Simulation summary

NiBiO₄ (No. 109)
functional: DFT-PBEsol
density of states within about 0.4 eV of the Fermi energy: 0.361 states/eV per atom
spin polarisation near the Fermi level: -32.37 %
maximum site-projected spin moment: 0.647 μ_B

B6C (R-3m)
functional: AM05
density of states within about 0.4 eV of the Fermi energy: 0.165 states/eV per atom

A15 triniobium germanide
functional: r2SCAN+D3(BJ)-ATM
density of states within about 0.4 eV of the Fermi energy: 1.055 states/eV per atom

Ta₃WO₆ (No. 146), zirconium at the tantalum position (site 3 of 3), 1 in 12
functional: DFT-r2SCAN
remark: doubtful: the cells may differ in a second way, such as a distortion that only some of them made, so their differences needn't come from the stated change
density of states within about 0.4 eV of the Fermi energy: 0.315 states/eV per atom

Ba₂IrMnO₆ (No. 225), neutral manganese vacancy, 40-atom cell
functional: DFT-r2SCAN
remark: doubtful
density of states within about 0.4 eV of the Fermi energy: 0.372 states/eV per atom
spin polarisation near the Fermi level: 45.91 %
total spin magnetic moment of the cell: 21.4 μ_B

PuNiGa (No. 157), tantalum at the plutonium position, 1 in 9
functional: mBEEF
remark: not the ground state
density of states within about 0.4 eV of the Fermi energy: 1.923 states/eV per atom
spin polarisation near the Fermi level: 72.13 %
total spin magnetic moment of the cell: 41.45 μ_B
maximum site-projected spin moment: 5.308 μ_B

BaLaZn₄ (No. 191), calcium at the barium position, 25% Ca
functional: vdW-DF3-opt2
density of states within about 0.4 eV of the Fermi energy: 0.756 states/eV per atom

Sr₄GaSi₃ (No. 25), arsenic at the silicon position (site 1 of 3), 1 in 12
functional: AM05
density of states within about 0.4 eV of the Fermi energy: 0.446 states/eV per atom